Simulation summary

β-SnSe, +2% uniaxial strain along [001] | mBJ | me* 0.22 m_0
trigonal Li3LaAs2 [P-3m1] | MGGAC | me* 0.37 m_0
rhombohedral MgZn4Se2Te3 [R3m], -2% uniaxial strain along [11-20] | PBEsol | me* 0.10 m_0
hexagonal Ga4SiC4 [P6_3mc] | GLLB-SC | me* 0.29 m_0
triclinic C10H8Cl2CuI2N2 [P-1] | HSEsol (remark: doubtful) | me* 2.90 m_0
trigonal AgSc2AlO5 [P3m1] | rev-vdW-DF2 | me* 0.57 m_0
Cd2Pb3S3Se2 [R-3m] | r2SCAN+SOC (remark: doubtful) | me* 0.25 m_0
wurtzite-stannite Cu2ZnGeS4 [Pmn2_1] | PBEsol | me* 0.13 m_0